First-principles data

Ti₂SiO₆ [C2, #5] by PBEsol -> V/N 18 Å³ per atom
Li₂CaMgBr₄Cl₂ [P1, #1], under uniaxial strain of -2% in the [010] direction by r2SCAN -> V/N 25 Å³ per atom
Fe2Al [P-3m1] by HSE06 -> V/N 13 Å³ per atom
BaIn2AgZn [I4mm] by HSE06 -> V/N 27 Å³ per atom
Ag₂HgGeSe₃Te [Cm, #8] by LDA -> V/N 26 Å³ per atom
LiGa₃As₂Te₂ [P4̄m2, #115] by r2SCAN -> V/N 26 Å³ per atom
PdPbF₆ [R3̄, #148], +1% (0001) biaxial strain by optB88-vdW -> V/N 16 Å³ per atom
AuCu₅Ga₂ [I4/mmm, #139] by optPBE-vdW -> V/N 14 Å³ per atom